Calculated properties

compound  case  functional  displacement of Mo from the lattice site [Å]
InP  Mo incorporated on the In sublattice, charge +1, 2 unpaired electrons  DFT (r2SCAN)  0.01